* gas-phase DEA reaction SiF2(NH2)2 + e⁻ → SiF(NH2)2 + F⁻: ωB97M-V//ωB97X-D3(BJ) (remark: not checked against measurements) thermochemical threshold energy at 0 K 3.77 eV
* 6-cation-layer free-standing (10-10) slab of hexagonal wurtzite AlN (P63mc), in-plane lattice relaxed, with areas as cut, bare: r2SCAN+rVV10 (remark: not checked against measurements) lower principal in-plane strain from the bulk's lattice (positive if tensile) 0.19 %, higher principal in-plane strain from the bulk's lattice (positive if tensile) 0.89 %, energy gained by relaxing the in-plane lattice 2.2 meV per cation